Calculations on a dilute Dy impurity in C16DyHf15 in Im-3m with r²SCAN yield a heat of solution of the dopant of -0.10 eV, a heat of solution of the dopant at saturation of 0.87 eV, a change of volume by one atom of the dopant of 5.9 Å³ and a binding energy of the dopant with a vacancy of 0.42 eV.
Calculations on a dilute Ir solute in Ru15IrSi16 in Fm-3m with r²SCAN yield a heat of solution of the dopant of -0.19 eV, a heat of solution of the dopant at saturation of 0.75 eV and a change of volume by one atom of the dopant of 1.8 Å³.